Calculated properties

compound  symmetry  case  theory  remark  result
Sc3Y2N5  I4/mmm  -  PET-MAD-S 1.6 (machine-learned potential)  -  bulk modulus 164 GPa
Ta2ZrCN2  Cm  -  PW91  doubtful: it includes the strain energy of another functional's geometry  enthalpy of formation -0.96 eV atom⁻¹
CaBrCl  P2/m  -  DFT (PBEsol)  without LO-TO splitting  highest Γ-point phonon frequency 230 cm-1
CuNi7  Fm-3m  -  EAM (force field)  -  longitudinal sound velocity v_l (polycrystalline) 5.664 km s⁻¹; v_t (polycrystal) 3.069 km s⁻¹; Debye temperature from elastic constants 458.3 K
In2Ga3N5  R3m  +3% shear strain between [1-100] and [11-20]  DFT (r2SCAN)  -  average nearest-neighbor distance 1.993 angstrom; minimum distance from Ga to its nearest neighbors 1.922 angstrom; maximum first-shell Ga–neighbour separation r_max 2.030 angstrom
NaLiMg2F6  Amm2  at 10 GPa  MS2  -  conduction-band effective mass 0.57 mₑ
Ge2ZrTiO6  I4mm  -  revPBE  doubtful: it includes the strain energy of another functional's geometry  enthalpy of formation -2.06 eV atom⁻¹
MoAsF  P-6m2  -  PBE+D3(BJ)  -  enthalpy of formation -0.56 eV atom⁻¹